Calculated properties

Calculations on InGaAlSb<sub>3</sub> (space group Cm) with SOGGA yield an energy relative to the composition-weighted average of Ga<sub>2</sub>AlSb<sub>3</sub> and In<sub>2</sub>AlSb<sub>3</sub> in their Cm forms of 4.082 meV/atom.